Calculated properties

rev-vdW-DF2 predicts that an adlayer of Me-amd on Ru/Si-terminated CsCl-type RuSi(110) (0.97 nm² cell, Me-amd: N,N'-dimethylacetamidinate) has a work function at a coverage of 1.0 per nm² of 3.90 eV, a mean Bader charge per adsorbate at 1.0 per nm² of -0.36 e, a work function at a coverage of 2.1 per nm² of 3.23 eV, a mean Bader charge per adsorbate at 2.1 per nm² of -0.42 e, a work function at a coverage of 3.1 per nm² of 2.56 eV and a mean Bader charge per adsorbate at 3.1 per nm² of -0.72 e.
r2SCAN+rVV10 gives the Mo(100) surface carrying 5.1 adsorbed nitrogen atoms per nm², with no termination before adsorption (0.79 nm^2 surface supercell) (remark: r2SCAN+rVV10's magnetism here may be an artefact; this method missed its lab check on level shifts) an electronic work function of 3.47 eV and a ΔWF vs. unmodified surface of -0.68 eV.
rev-vdW-DF2 predicts that atomic carbon on the Si-terminated (011) face of IrSi (axes b < a < c) (cell cross-section 1.57 nm^2) (remark: the surface itself rearranges; at best metastable in rev-vdW-DF2) has a work function at a coverage of 10.2 per nm² of 4.54 eV, a mean Bader charge per adsorbate at 10.2 per nm² of -1.48 e, a work function at a coverage of 10.8 per nm² of 4.70 eV, a mean Bader charge per adsorbate at 10.8 per nm² of -1.50 e, a work function at a coverage of 11.4 per nm² of 4.60 eV and a mean Bader charge per adsorbate at 11.4 per nm² of -1.43 e.
rev-vdW-DF2 predicts that SiF adlayer on the Si-terminated NbSi2 (10-12) facet (cell cross-section 1.53 nm^2) (remark: the surface itself rearranges) has a work function at a coverage of 5.9 per nm² of 5.94 eV and a mean Bader charge per adsorbate at 5.9 per nm² of -0.17 e.